MgZnScAlS5 [P3m1] / optB86b-vdW / total magnetic moment per atom 0.00 μB/atom
Gd3Ni2Pb [#62] / r2SCAN meta-GGA / total magnetic moment per atom 3.81 μB/atom